Calculated properties

cubic La6PbBi in Fm-3m was studied in r2SCAN, where its formation energy per atom equals -0.6 eV/atom.